Calculated properties

| formula | case | method | remark | system potential energy measured from that of the unperturbed target and the free projectile [eV] |
|---|---|---|---|---|
| adsorbate-free monoclinic HfO2(-111) | one impact of a neutral 25 eV Xe atom, perpendicular impact, aimed 0.80 Å laterally from an O atom 1.2 Å beneath the top and 1.59 Å from a Hf atom 1.2 Å beneath the top, 0 K slab, at the instant of greatest force on the projectile | r2SCAN meta-GGA | not checked against measurements; one trajectory, not a mean | 12.21 |